DFT results

Al1 Ga1 Ni2 Si1 (P3m1)
functional: RPBE
adsorption energy of H by RPBE: -0.17 eV